Computed values

RS-DDH run on Rb2PdCl4F2 (C2/m, monoclinic), Co at the Pd position, 1 out of 4 finished: calculated E_LUMO − E_HOMO = 2.119 eV, total magnetization of the cell = 3 μB, largest single-site spin moment (m_max) = 2.835 μB
r2SCAN run on Li2CaGe (Fm-3m, cubic), neutral interstitial Li, supercell of 64 atoms finished: calculated E_LUMO − E_HOMO = 0.000 eV
DSH run on HgGaAlS3Se (P1, triclinic), Sb at the Hg position, 1 out of 5 finished: calculated E_LUMO − E_HOMO = 1.401 eV, total magnetization of the cell = 1 μB, largest single-site spin moment (m_max) = 0.320 μB
PBEsol run on Ga7AsSb6 (Imm2, orthorhombic), Sn at the Sb position (site 3 of 3), 1 out of 12 finished: calculated E_LUMO − E_HOMO = 0.000 eV
PBEsol run on LiGaPb2O6 (P-31m, trigonal), In at the Pb position, 1 out of 6 finished: calculated E_LUMO − E_HOMO = 0.000 eV
AM05 run on In5Al2Sb7 (P1, triclinic), Sn at the In position (site 1 of 3), 1 out of 10 finished: calculated E_LUMO − E_HOMO = 0.000 eV
PBEsol run on BaCuN (P4_2/mmc, tetragonal), neutral Ba monovacancy, supercell of 24 atoms finished: calculated E_LUMO − E_HOMO = 0.000 eV
vdW-DF3-opt1 run on Cu3N (Pm-3m, cubic) finished: calculated E_LUMO − E_HOMO = 0.121 eV
GW (G0W0@r2SCAN) run on SrHOBr (C2/m, monoclinic), N at the O position, 1 out of 8 finished: calculated E_LUMO − E_HOMO = 3.792 eV
rVV10 run on In8Te3Se3S2 (Pm, monoclinic) finished: calculated E_LUMO − E_HOMO = 0.000 eV
vdW-DF3-opt1 run on hexagonal-diamond Ge (P63/mmc), Co substituting for Ge, 1 in 48 finished: calculated E_LUMO − E_HOMO = 0.000 eV
v2-sregTM run on C40 CrSi2 (P6222), Cd substituting for Si, 16.7% Cd finished: calculated E_LUMO − E_HOMO = 0.000 eV
HSE06+D3(BJ) run on AlGaN2 (P3m1, trigonal), neutral Al monovacancy (site 1 of 2), supercell of 32 atoms finished: calculated E_LUMO − E_HOMO = 1.329 eV, total magnetization of the cell = 3 μB, largest single-site spin moment (m_max) = 0.553 μB
SOGGA11 run on In3GaAs4 (Cm), Pb substituting for Ga (site 1 of 2), 1 in 6 finished: calculated E_LUMO − E_HOMO = 0.000 eV
HSE06 run on Y3In3ZrTe8 (R-3m, rhombohedral), La at the Y position, 1 out of 6 finished: calculated E_LUMO − E_HOMO = 0.016 eV
HSE06 run on TaAgS2 (P6_3/mmc, hexagonal) finished: calculated E_LUMO − E_HOMO = 0.087 eV
r2SCAN+D3(BJ) run on In2Ga2S5Se (C2, monoclinic), neutral S monovacancy (site 2 of 3), supercell of 30 atoms (remark: doubtful: this method may have relaxed the cell to another structure than the given one) finished: calculated E_LUMO − E_HOMO = 0.000 eV
PBEsol run on alpha-PbO2 (Pbcn), F substituting for O, 1 in 16 finished: calculated E_LUMO − E_HOMO = 0.000 eV
DD-RSH-CAM run on CuAsO4 (I-4, tetragonal) finished: calculated E_LUMO − E_HOMO = 3.575 eV
LDA run on ICl (Cmcm, orthorhombic), Te at the I position, 1 out of 16 finished: calculated E_LUMO − E_HOMO = 0.090 eV
HSE06 run on CrN2 (P-6m2, hexagonal), neutral Cr monovacancy, supercell of 36 atoms finished: calculated E_LUMO − E_HOMO = 0.000 eV
TM run on In5Ga2As7 (R3m), neutral As vacancy (site 3 of 7), 42-atom cell (remark: doubtful: the moment doesn't fit the electron count, so bands are partly filled on this k-mesh) finished: calculated E_LUMO − E_HOMO = 0.000 eV
GAM run on MgNiP2O7 (C2, monoclinic), S at the O position (site 1 of 4), 1 out of 21 finished: calculated E_LUMO − E_HOMO = 0.844 eV
GW (G0W0@r2SCAN) run on Sr2AlBiO6 (P21/c) finished: calculated E_LUMO − E_HOMO = 2.937 eV